r²SCAN gives Cl at the Σ19 (331)[1-10] symmetric tilt grain boundary in fcc Cu (one solute atom per 1.11 nm²) (remark: this method missed its lab check) a solute segregation energy to the lowest-energy site from a substitutional site in bulk Cu (negative if bound) of -1.02 eV.
GGA-PBEsol gives zinc at the coincidence-lattice interface of copper (111) with the nitrogen-terminated (111) face of TiN (area per solute 0.66 nm², supercell with 4:3 surface cells, rotation angle 30°, in-plane strains in TiN of -2.4% and -2.4%) (remark: not checked against measurements; an idealized interface, with no sites tried inside the TiN) a solute segregation energy to the lowest-energy site from a substitutional site in bulk Cu (negative if bound) of -0.01 eV.